Computed values

orthorhombic CaPdIn₂ [#63], (001) facet, d_slab = 11.6 Å by vdW-DF2 -> density of states within about 0.2 eV of the Fermi level 0.571 states/eV per atom
tetragonal Bi₂OS₂ [#129], Sb substitutional on Bi (4-fold site), 25% Sb-doped by HSE06+D3 -> lattice constant a 3.897 Å, lattice constant c 13.88 Å, mean distance from the doped site to its 4 nearest neighbours 2.259 Å, change in volume per atom -2.193 %
Sn2CGe [Pmc21] by DFT (r2SCAN) -> lattice constant a 3.910 Å, lattice constant b 6.871 Å, lattice constant c 6.473 Å, density 6.151 g/cm³, mean distance to the nearest neighbour 2.323 Å, mean distance from Sn to its 2 nearest neighbours 2.253 Å
orthorhombic Hf₂Nb₂CN₂ [#44], neutral vacant N site (site 1 of 2), 35 atoms per supercell, pure elements as reference by DFT (PBEsol) -> formation energy 2.85 eV
monoclinic Pd₈Al₂Sb [#12], (100) facet, d_slab = 13.2 Å by hybrid DFT (HSE06) (remark: doubtful: it includes the strain energy of another functional's geometry) -> surface energy 1.56 J/m2
hexagonal HfPdSn [#186], Mo substitutional on Hf, 1/12 substitution by DFT (PBEsol) -> substitution energy 2.50 eV
tetragonal Ta₂IrRu₅Si₄ [#139] by DFT (PBEsol) -> transverse speed of sound in a polycrystal 3.050 km/s, elastic Debye temperature 428.0 K
Ca2Mg3Ir [P63/mmc], Zr substituting for Ca, 1 in 12 by DFT (PBEsol) -> density of states within about 0.4 eV of the Fermi level 0.612 states/eV per atom
monoclinic Ti₃Ta₃Si₄ [#5] by DFT (PBEsol) -> density of states within about 0.4 eV of the Fermi level 0.377 states/eV per atom
monoclinic Hf₂NbTe₆ [#12], two-dimensional structure, 1-layer by r2SCAN+D3(BJ) -> formation energy -0.69 eV/atom
monoclinic CaV₃O₈ [#12], (110) facet, d_slab = 14.0 Å by DFT (PBEsol) -> surface energy 1.06 J/m2
tetragonal La₂NBi [#129], (100) facet, d_slab = 4.8 Å by DFT (r2SCAN) -> ionization potential 3.23 eV
hexagonal Co₂Al₅ [#194], Ga substitutional on Co (12-fold site), 1/8 substitution by hybrid DFT (HSE06) -> density of states within about 0.4 eV of the Fermi level 0.261 states/eV per atom
Cs2TlSb [Imm2], (100) surface, 11.5 Å film by HISS+SOC -> theoretical smallest direct gap 0.519 eV
Pb3Sn2HgTe6 [Pm], Bi substituting for Pb (site 2 of 3), 1 in 6 by DFT (r2SCAN) -> lattice constant a 7.896 Å, lattice constant b 4.509 Å, lattice constant c 11.16 Å, mean distance from the doped site to its 6 nearest neighbours 3.183 Å, change in volume per atom -0.756 %
tetragonal BaRuRhP₂ [#119], neutral vacant P site, 25 atoms per supercell by DFT (r2SCAN) -> density of states within about 0.4 eV of the Fermi level 0.335 states/eV per atom
MgCd2Te3 [P3m1], neutral Cd vacancy (site 4 of 4), 36-atom cell, from the pure elements by MS1 (remark: doubtful: it includes the strain energy of another functional's geometry) -> formation energy 2.94 eV
cubic Mg₂AuAg [#225], (110) facet, d_slab = 9.2 Å by hybrid DFT (HSE06) -> density of states within about 0.2 eV of the Fermi level 0.291 states/eV per atom
monoclinic VMo₄ [#12], (001) facet, d_slab = 8.0 Å by DFT (PBEsol) -> density of states within about 0.2 eV of the Fermi level 0.831 states/eV per atom
orthorhombic Sc₆RuIr₄ [#71] by DFT (PBEsol) -> longitudinal speed of sound in a polycrystal 4.828 km/s, transverse speed of sound in a polycrystal 2.517 km/s, elastic Debye temperature 323.6 K
Ni2CuIn [I4/mmm], (100) surface, 5.8 Å film by DFT (r2SCAN) -> work function 4.47 eV
orthorhombic TiFePd₄ [#65], neutral vacant Pd site (site 1 of 2), 36 atoms per supercell by DFT (r2SCAN) (remark: doubtful) -> density of states within about 0.4 eV of the Fermi level 0.640 states/eV per atom, spin polarisation near the Fermi level -43.18 %, net spin moment of the cell 17.49 μB, largest spin moment on one atom 3.167 μB
monoclinic SnSi₆ [#12] by DFT-LDA -> theoretical gap between filled and empty levels 0.145 eV
tetragonal ordered AlP₀.₅As₀.₅ [#122] by DFT (PBEsol) -> hole mass (harmonic mean over directions) 0.289 m_e, shear modulus (Hill average) 42.51 GPa, Young's modulus (Hill average) 108.2 GPa, elastic constant C11 117.6 GPa, elastic constant C12 60.19 GPa, elastic constant C13 60.39 GPa
monoclinic Ni₃Zn₂B [#12], Ga substitutional on B, 1/6 substitution by MS-B86bl -> density of states within about 0.4 eV of the Fermi level 0.414 states/eV per atom
ordered Hf₀.₈Ti₀.₂C, (100)-oriented slab, film thickness ~7 Å, {310}-oriented with respect to the parent cubic axes, Ge in place of the outermost C by DFT (PBEsol) -> mean distance to the nearest neighbour 2.139 Å, height between the outermost atoms 7.113 Å, distance from a replaced site to the nearest atom of the rest of the film 2.030 Å
hexagonal Ti₂PdN [#194] by DFT (r2SCAN) -> volume 12.7 Å³/atom
monoclinic Rh₃NiB₂ [#12], (100) facet, d_slab = 5.5 Å by r2SCAN+rVV10 -> work function 4.75 eV
tetragonal Sr₂BiF₂ [#139], neutral vacant Sr site, 25 atoms per supercell, pure elements as reference by r2SCAN+D4+SOC -> formation energy 4.20 eV
CaLa2Ir [R-3m] by DFT (r2SCAN) -> formation energy -0.48 eV/atom
monoclinic Nb₃VO₁₀ [#6] by rev-vdW-DF2 -> formation energy -2.69 eV/atom
CdHgS2 [I-42d] by DFT-LDA (remark: doubtful: it includes the strain energy of another functional's geometry) -> formation energy -0.45 eV/atom